DFT results

compound & case & functional & remark & intrinsic-atomic-orbital (IAO) charge of Zr (ground state) [e] \\
\hline
amorphous SiO$_2$ with an orthorhombic Hf$_{0.5}$Zr$_{0.5}$O$_2$(100) overlayer & Zr atom (bonded to 6 O at 2.05 to 2.22 Å and 1 Cl at 2.40 Å; bonded to the added Cl; 1.7 Å into the orthorhombic Hf0.5Zr0.5O2 from the interface) at an O vacancy with added Cl (charge +1; 0.6 Å into the orthorhombic Hf0.5Zr0.5O2 from the interface) in a stack & hybrid DFT (HSE06) & one small model of the interface; the alloy is an ordered stand-in & 1.48 \\